Crystal, Symmetry, Case, Method, Result
YCuSi, P63/mmc, -, DFT-PBE, density 5.34 g/cm³; energy above competing phases -58 meV/atom; cohesive energy 4.78 eV/atom; states at Fermi level 0.42 per eV per atom
TaScMn2O6, R3, transition: Curie, r²SCAN fit to orders, mean-field Curie temperature by the fit to orders 135 K; Curie-Weiss temperature by the fit to orders -217 K; magnon bandwidth by the fit to orders 15 meV